First-principles data

| formula | symmetry | case | functional | remark | result |
|---|---|---|---|---|---|
| PbGeTe4 | I422 | +1% biaxial strain in the (001) plane, other dimensions held | MACE-MPA-0 (machine-learned potential) | - | E_strained − E_unstrained 1.796 meV atom⁻¹; mean biaxial stress (tension positive) 0.896 GPa |
| Ca₂BiInS₅ | Cmc2₁, #36 | - | DFT (PBEsol) | - | atomic volume 22.7 A^3/atom |
| Zn3AsClI2 | Pm | - | DFT-LDA | - | directional harmonic mean hole mass ⟨1/mh*⟩⁻¹ 0.280 m_e |
| TiIrGe | F-43m, #216 | - | r2SCAN meta-GGA | - | bulk elastic modulus 177 GPa |
| Bi₂CrInO₆ | R3, #146 | - | DFT (PBEsol) | - | elastic stiffness coefficient c33 138.9 GPa; elastic stiffness coefficient c44 52.62 GPa; maximum local spin moment 2.470 μB; ν_VRH 0.328; aggregate compressional wave velocity VP 4.610 km s⁻¹; transverse sound velocity vt of the polycrystalline aggregate 2.335 km s⁻¹ |
| ZnIn₃AsTe₄ | P1, #1 | - | HISS | - | transverse sound velocity vt of the polycrystalline aggregate 1.906 km s⁻¹; elastic Debye temperature θD 197.5 K |
| Cu₄Zn₂Si₂SeS₇ | Pm, #6 | - | r²SCAN+rVV10+SOC | doubtful: it includes the strain energy of another functional's geometry | energy relative to the composition-weighted average of Cu₂ZnSiS₄ and Cu₂ZnSiSe₄ in their Pmn21 forms 4.846 meV atom⁻¹ |
| IrSn₂ | Fm-3m, #225 | - | MS2 | - | DOS within ~0.2 eV of EF 0.406 states/eV per atom; average band velocity magnitude at EF 7.935 10⁵ m/s |
| BaSbH | R3m | - | DFT (PBEsol) | doubtful: the gap is so narrow that the bands may be inverted | directional harmonic mean hole mass ⟨1/mh*⟩⁻¹ 0.216 m_e |
| AlSbAs2 | Cm | - | HSE06 hybrid DFT | - | DOS within ~0.2 eV of EF 0.174 states/eV per atom |
| ZnAlBTe4 | I-4 | - | LDA+U | doubtful | directional harmonic mean hole mass ⟨1/mh*⟩⁻¹ 0.636 m_e |
| Ti₂Ru | I4/mmm, #139 | - | vdW-DF3-opt1 | - | calculated VBM–CBM gap 0.00 eV |
| Hf2MoPd | P4/mmm | - | HSE06 hybrid DFT | - | atomic volume 18.2 A^3/atom |
| SnSiGe₂ | R3m, #160 | under 1 GPa | DFT (PBEsol) | - | atomic volume 24.4 A^3/atom |
| TiNbC | R3m, #160 | - | DFT-LDA | - | atomic volume 13.0 A^3/atom |
| Cd₂Zn₃Se₃Te₂ | R3m, #160 | (11-20)-plane biaxial strain: +0.5% | HSE06 hybrid DFT | - | calculated lowest direct band-gap energy E_dir 0.869 eV; E_strained − E_unstrained 0.410 meV atom⁻¹; mean biaxial stress (tension positive) 0.465 GPa |
| CaCo₂Ge₂ | I4/mmm, #139 | - | r2SCAN meta-GGA | without LO-TO splitting | highest-frequency Γ mode without LO–TO splitting 305 cm⁻¹ |
| Ge₃Se₂Te | P2₁/m, #11 | - | r2SCAN meta-GGA | - | crystal density 5.535 g/cc; average nearest-neighbour interatomic distance 2.661 Å; unit-cell edge length a 7.209 Å; lattice parameter b 3.996 Å; conventional unit cell angle β 92.86 degrees; ⟨dNN⟩ (Ge site, 6-fold coordination) 2.948 Å |
| Cs2CaCd2Se4 | C2/m | -2% biaxial strain in the (010) plane | DD-r²SCANH | - | calculated lowest direct band-gap energy E_dir 3.127 eV |
| NaTl₂NbSe₄ | I-42m, #121 | - | r2SCAN meta-GGA | - | crystal density 5.884 g/cc; average nearest-neighbour interatomic distance 2.704 Å; unit-cell edge length a 8.057 Å; c 7.309 Å; ⟨dNN⟩ (Na site, 14-fold coordination) 3.668 Å |
| Ge₅C₃ | R3m, #160 | - | r2SCAN meta-GGA | - | lowest optical-branch frequency at the BZ center (negative for an imaginary mode) 48.11 cm⁻¹ |
| Be2Zn3CdSe4Te2 | P1 | - | HSE06 hybrid DFT | - | calculated lowest direct band-gap energy E_dir 2.423 eV |
| PbSi₇C₂Ge₆ | Imm2, #44 | uniaxial strain ∥ [001]: +1.6% | r2SCAN meta-GGA | - | unit-cell edge length a 7.359 Å; lattice parameter b 7.519 Å; c 11.00 Å; crystal density 4.710 g/cc; average nearest-neighbour interatomic distance 2.201 Å; minimum first-shell distance around Si 1.980 Å |
| 1T-SnSe₂ | P-3m1, #164 | [1-100] axis strained by +2.25%, remaining dimensions unchanged | r²SCAN+D3(BJ) | - | E_strained − E_unstrained 4.411 meV atom⁻¹; uniaxial stress (+ tensile, − compressive) 2.333 GPa |
| BaSrAgBi | F-43m | - | GAM | doubtful: the gap is so narrow that the bands may be crossed or inverted | calculated lowest direct band-gap energy E_dir 0.361 eV |
| TiSSe | P21/m | - | SOGGA | - | DOS within ~0.2 eV of EF 0.240 states/eV per atom |
| ZrTi₃Ge₂ | I4mm, #107 | - | optB88-vdW | - | atomic volume 17.4 A^3/atom |
| Na₄SrP₂ | R-3m, #166 | - | r²SCAN+SOC | - | E_f -0.65 eV atom⁻¹ |
| Ag₃InGa₂S₆ | C2/m, #12 | - | r²SCAN+D3(BJ)-ATM | doubtful: it includes the strain energy of another functional's geometry | E_f -0.55 eV atom⁻¹ |
| SrLaPd₂ | P4/mmm, #123 | - | WC | - | lowest optical-branch frequency at the BZ center (negative for an imaginary mode) 59.27 cm⁻¹ |
| ScFe₂In | Fm-3m, #225 | - | HSE06 hybrid DFT | doubtful: it includes the strain energy of another functional's geometry | E_f 0.19 eV atom⁻¹ |
| CsKHgO₂ | I4mm, #107 | - | DFT (PBEsol) | - | directional harmonic mean hole mass ⟨1/mh*⟩⁻¹ 1.553 m_e; polycrystalline shear modulus in the Voigt-Reuss-Hill approximation 9.60 GPa; VRH Young's modulus 25.70 GPa; elastic stiffness coefficient c11 32.61 GPa; elastic stiffness coefficient c12 15.29 GPa |